Simulation summary

α-Al₂O₃, v_Al-Hᵢ associate, charge -1, spin 1/2, about C1 symmetry, nucleus: Al with 6 O at 1.75 to 2.08 Å, 1.94 Å from the atom with the most spin
functional: PBEsol on HSE06 geometries
²⁷Al quadrupolar coupling constant: -4.79 MHz
net unpaired spin inside the atomic Voronoi polyhedron: -0.004 electrons